{"compound": "Cu Σ11(113) GB + C_i (site 1) + C_i (site 3) in a ×3 cell", "method": "PET-MAD (a learned potential, grain ang: 16, relaxed ang: 11)", "segregation energy per defect [eV]": -0.52, "boundary energy [J/m²]": -0.18, "excess volume [Å]": 0.516}
{"compound": "O adsorbed on monolayer Mo on Os(0001) under +0.8% strain", "method": "the mean of r2SCAN and BEEF-vdW", "O adsorption energy at 1/4 ML [eV]": -4.41, "energy of swapping the top two layers under oxygen [eV/atom]": 0.68}